DFT results

Formula  Theory  Ti–N distance in the transition state, breaking bond [Å]  ν$_{imag}$ of the transition state (magnitude, slab frozen) [cm⁻¹]  net adsorbate charge at the transition state from Bader analysis [e]  Zero-point energy correction to the forward activation energy [eV]
reaction Ti(N(CH3)2)2N* → Ti(N(CH3)2)N* + N(CH3)2* on N/Ti-terminated TiN(100)  rev-vdW-DF2  3.85  144  -0.80  -0.08